Calculated properties

Compound & Space group & System & Functional & Result \\
\hline
VGe$_{3}$ & Pm$\bar{3}$n & +1.6% [111] uniaxial strain & SCAN & density of states within about 0.2 eV of the Fermi level 0.516 states/eV per atom; spin polarisation near the Fermi level -6.07 %; largest spin moment on one atom 1.844 μB \\
Mo$_{2}$W$_{3}$HfN$_{6}$ & P$\bar{3}$m1 & -2% isotropic strain within the (0001) plane & DFT-PBEsol & lattice constant a 2.798 Å; lattice constant c 17.43 Å; density 14.14 g/cm³; mean distance to the nearest neighbour 2.160 Å; shortest distance from Hf to its first shell of neighbours 2.247 Å; longest distance from Hf to its first shell of neighbours 2.247 Å \\